## triclinic K2SeSO8 (space group P1)
DFT (PBEsol) results
transverse speed of sound in a polycrystal: 1.845 km/s
elastic Debye temperature: 239.8 K

## orthorhombic Sr2CdSb2 (space group Cmc21), (010)-oriented surface, 8.8 Å thick layer
MS0 results
ionization potential: 2.9 eV